{"compound": "amorphous InGaZnO4", "system": "O atom (bonded to 1 In, 1 Ga and 1 Zn; 3.85 Å from the defect) at an O vacancy holding two H (charge +2; as one H on metal and a hydroxyl; the missing O was bonded to 3 In and 1 Zn; nearest metals Zn at 1.7 Å, In at 2.2 Å, In at 2.3 Å, In at 2.5 Å and Zn at 3.0 Å)", "method": "r2SCAN", "remark": "such values missed their lab check; a learned potential made the glass", "quadrupole coupling C_Q of ¹⁷O [MHz]": 4.23, "field-gradient asymmetry η": 0.57}